DFT results

[HISS] beta-trisilicon tetranitride (P63/m), substitutional Se on the N site, on the N site with 3 Si neighbours at a mean 1.73 Å, net spin 1 μB at charge 0 and 0 μB at charge -1 (remark: one charge is never the lowest (negative U); such values missed their lab check): emission width at 0 K (electron capture at charge 0) = 0.67 eV, emission width at 0 K (hole capture at charge -1) = 0.64 eV
[DD-r2SCAN] monoclinic HfO2 (P21/c), interstitial B, net spin 0 μB at charge +3 and 1 μB at charge +2, in a metastable form at charge +2 (remark: one charge is never the lowest (negative U); the host also self-traps holes; such values missed their lab check): emission width at 0 K (hole capture at charge +2) = 0.55 eV
[hybrid DFT (HSE06)] 4H-carborundum (P63mc), vacancy on the Si sublattice complexed with substitutional P on the C site, on the hexagonal site of C and the quasi-cubic site of Si, net spin 1 μB at charge -2 and 0 μB at charge -3, in a metastable form at charge -3 (remark: the same atoms are lower as another defect; such values missed their lab check): emission width at 0 K (hole capture at charge -3) = 0.33 eV